Co at the Σ5 (310)[001] symmetric tilt grain boundary in fcc Ir, 1.07 solute atoms per nm² by RPBE (remark: the same calculation in r2SCAN missed its lab check; the solute's site lies off the boundary plane) -> segregation energy from its most stable site in bulk Ir (negative if bound) (most stable site) -0.08 eV